First-principles data

An ordered monolayer of the thiol C11H24S (R-SH → RS* + ½ H2, R = undecyl) on clean Cu(100) was studied in BEEF-vdW on rev-vdW-DF2 geometries (remark: not checked against measurements; without the metal adatoms that real thiolates bind; a small difference, which magnifies errors), where its reaction energy per added molecule (on going from 3.94 to 4.51 per nm², negative if favourable) equals -2.0 eV and its reaction energy per added molecule (on going from 4.51 to 5.26 per nm², negative if favourable) equals -1.7 eV. An inhibitor layer of butyl(dimethylamino)dimethylsilane (bound by SiMe2(nBu)(NMe2) + H* → SiC6H15* + C2H7N) on OH-terminated amorphous Al<sub>2</sub>O<sub>3</sub> (7.2 OH nm⁻²) (1.11 nm² surface unit cell) was studied in HSE06-D3(BJ)//r2SCAN+rVV10 (remark: r2SCAN+rVV10 missed its lab check on layers' densities and losses; one patch of a glass that a learned potential made; the slab has a lower form), where its reaction energy per added molecule (from 0 to 0.9 per nm²) equals -1.48 eV, its reaction energy per added molecule (from 0.9 to 1.8 per nm²) equals -1.42 eV, its reaction energy per added molecule (from 1.8 to 2.7 per nm²) equals -1.02 eV and its reaction energy per added molecule (from 2.7 to 3.6 per nm²) equals -0.25 eV. An inhibitor layer of 1,3-dimethylimidazol-2-ylidene (bound by IMe → C5H7N2* + ½ H2) on clean W(110) (1.48 nm² surface unit cell) was studied in r2SCAN+rVV10 (remark: this method missed its lab check on layers' densities and losses), where its reaction energy per added molecule (from 0 to 0.7 per nm²) equals -3.41 eV, its reaction energy per added molecule (from 0.7 to 1.3 per nm²) equals -3.46 eV, its reaction energy per added molecule (from 1.3 to 2 per nm²) equals -2.47 eV and its reaction energy per added molecule (from 2 to 2.7 per nm²) equals -1.42 eV. Within r2SCAN+rVV10, an inhibitor layer of ethanol (bound by EtOH → C2H5O* + ½ H2) on clean Ru(0001) (1.57 nm² surface unit cell) (remark: this method missed its lab check on layers' densities and losses) is found to have a reaction energy per added molecule (from 4.4 to 5.1 per nm²) of -0.46 eV, a reaction energy per added molecule (from 5.1 to 5.7 per nm²) of -0.53 eV and a reaction energy per added molecule (from 5.7 to 6.3 per nm²) of -0.33 eV.